Task: estimate the HISS result for Sr2ZnCd3Al2Si2 (space group C2).
Answer: calculated bandgap 0.00 eV

Q: What does SevenNet-0+D3(BJ) (machine-learned potential) give for orthorhombic ThSF2 (space group Pmmn)?
A: The E_form is -3.38 eV atom⁻¹.

Q: What does LAK give for triclinic MgGaAlSe2STe (space group P1)?
A: The cell volume per atom is 27.3 Å³/atom.

Q: What does DFT (LDA) give for Ag2ScF5 (space group Immm) (remark: doubtful: it includes the strain energy of another functional's geometry)?
A: The E_form is -2.55 eV atom⁻¹.